Calculations on the (11-20) face of MgCdSe2 (P3m1) (t_film = 6.4 Å) with HSE06@PBE yield a conduction band minimum below the vacuum level of 3.48 eV.
With r²SCAN, we obtain for the (010) face of YSc5N6 (Cmmm) (t_film = 20.4 Å) a surface energy γ of 1.51 J/m^2.
Calculations on Ta substituting for Ti in C54 TiGe2 (Fddd) (25% Ta) with optB88-vdW yield an electronic density of states near the Fermi level (within about 0.4 eV) of 0.342 states/eV per atom.
With PW91, we obtain for CsScCl3 (P63/mmc) an electronic density of states near the Fermi level (within about 0.4 eV) of 0.363 states/eV per atom.
Calculations on a nanosheet of arsenic selenide (As2Se3) (C2/m) (N = 2 layers) with GLLB-SC yield a conduction-band effective mass of 0.13 m_e.
With r²SCAN, we obtain for GeSi2C2Sn (Imm2) a formation energy from the elements of 0.21 eV per atom.
With r2SCAN+D4, we obtain for InGaSe2 (P-3m1) a conduction-band effective mass of 0.12 m_e.
Calculations on the (110) face of zinc blende silicon carbide (H-passivated thin film, t = 13.9 Å) with revPBE (remark: doubtful: it includes the strain energy of another functional's geometry) yield a γ (relative to bulk and molecular H2) of -0.105 J/m^2.
Calculations on Ge2SeS3 (Cm) with PBE+D3(BJ) yield a volume per atom of 26.1 Å³/atom.
Calculations on a neutral vacant Pt site (site 3 of 3) in TaPt3SSe7 (P3m1) (36-atom host supercell, chemical potentials taken from the elemental phases) with r2SCAN+rVV10 (remark: doubtful: it includes the strain energy of another functional's geometry) yield a formation energy E_f of 3.42 eV.
Calculations on Sn2SSe (P21/m) with PBE+rVV10L yield a formation energy from the elements of -0.51 eV per atom.
With PBEsol, we obtain for the (100) face of Zn5S3Se2 (C2) (t_film = 4.3 Å) a conduction band minimum below the vacuum level of 4.03 eV.
With PBE, we obtain for a nanosheet of Bi2Br3I3 (remark: doubtful) an ionization potential of 6.75 eV.
With AM05, we obtain for the neutral H interstitial in KMgP (Cmme) (-4.5% biaxial epitaxial strain on (110) (ordered-phase indexing), 24-atom simulation cell, elemental phases as reference) (remark: doubtful: it includes the strain energy of another functional's geometry) a formation energy E_f of 1.52 eV.
With PBEsol, we obtain for Ga substituting for Fe in HFeO2 (Pmn21) (1 in 8) a substitutional energy of -1.14 eV.
Calculations on the (100) surface of HfTiO4 (P-421m) (9.5 Å film) with PBEsol yield a calculated minimum vertical band gap of 2.832 eV.